PET-OMat-S (machine-learned potential) run on ZrNi4Sb (F-43m), +2.4% biaxial strain in the (001) plane finished: atomic volume = 14.1 Å³/atom
r²SCAN+SOC run on SnNbSe4, sheet, +2% in-plane biaxial strain finished: work function Φ = 5.62 eV
r²SCAN+rVV10 run on Mo3VSe3Te5 (P3m1), at 1.5 GPa finished: net magnetic moment μ = 0.08 Bohr magnetons per atom
TM run on Ni7W (Fm-3m) (remark: doubtful) finished: enthalpy of formation = 0.03 eV per atom
DFT-PBEsol run on Sc3Hf2N4 (R-3m), -1% uniaxial strain along [0001] finished: atomic volume = 12.6 Å³/atom
PET-MAD-S 1.6 (machine-learned potential) run on TaW3B4 (Amm2), biaxially strained by +1% in the (100) plane finished: E(ε) − E(0) = 3.120 meV per atom, direction-averaged in-plane stress σ_ip (positive for tension) = 4.821 GPa
DFT (r2SCAN) run on Zr2LaMg3 (P4/mmm) finished: atomic volume = 24.5 Å³/atom
DFT (r2SCAN) run on Ag2SiO3 (P212121), +1.5% biaxial strain in the (001) plane, other dimensions held finished: CBM effective mass = 0.50 m_0